{"formula": "PtNa2C2", "sg": "P-3m1, No. 164", "case": "neutral Na monovacancy (V_{Na}), 30-atom cell", "xc": "r2SCAN", "mean outward shift of the defect site's first shell of neighbours [Å]": 0.071, "largest shift of a host atom [Å]": 0.285}
{"formula": "Ti4Pt3NiSi8", "sg": "Pm", "case": "neutral Ti vacancy (next to 2 Pt and 6 Si), 32-atom cell", "xc": "PBE", "mean outward shift of the defect site's first shell of neighbours [Å]": -0.208, "largest shift of a host atom [Å]": 0.619}